DFT results

According to vdW-DF3-opt1, a (10-10)-oriented surface of Au<sub>2</sub>In<sub>3</sub>PtY<sub>3</sub> in P-62m (d<sub>slab</sub> = 6.6 Å) (remark: doubtful) has an average DOS within approximately ±0.2 eV of the Fermi level of 1.119 states/eV per atom.
At the r2SCAN level, a (100)-oriented surface of CaSn<sub>2</sub>Zn<sub>2</sub> in I4/mmm (d<sub>slab</sub> = 9.0 Å) shows an average DOS within approximately ±0.2 eV of the Fermi level of 0.368 states/eV per atom.
At the HSE06 level, TaMo8 in I4/mmm shows an average DOS within approximately ±0.2 eV of the Fermi level of 0.405 states/eV per atom.
At the r2SCAN level, a (0001)-oriented surface of Mo<sub>2</sub>Ti<sub>3</sub> in R-3m (d<sub>slab</sub> = 13.7 Å) shows an average DOS within approximately ±0.2 eV of the Fermi level of 1.172 states/eV per atom.
According to PBEsol, a (0001)-oriented surface of Ca<sub>3</sub>Sn in P6<sub>3</sub>/m (d<sub>slab</sub> = 11.0 Å) has an average DOS within approximately ±0.2 eV of the Fermi level of 0.713 states/eV per atom.
According to PBEsol, CoPd4Ni3 in P3m1 has an average DOS within approximately ±0.2 eV of the Fermi level of 1.549 states/eV per atom, a spin polarization P close to the Fermi level of -51.06 %, a G<sub>VRH</sub> of 73.13 GPa, a Hill-averaged Young's modulus of 196.7 GPa, an elastic stiffness coefficient c<sub>11</sub> of 331.7 GPa and an elastic stiffness coefficient c<sub>12</sub> of 171.7 GPa.
At the rMS-RPBEl level, a (101)-oriented surface of Cu<sub>4</sub>Ni<sub>2</sub>Sc in I4/mmm (d<sub>slab</sub> = 11.2 Å) shows an average DOS within approximately ±0.2 eV of the Fermi level of 0.615 states/eV per atom.
At the HSE06 level, a (11-20)-oriented surface of Cu<sub>2</sub>Ga<sub>2</sub>MgSc in P-3m1 (d<sub>slab</sub> = 8.5 Å) shows an average DOS within approximately ±0.2 eV of the Fermi level of 0.371 states/eV per atom.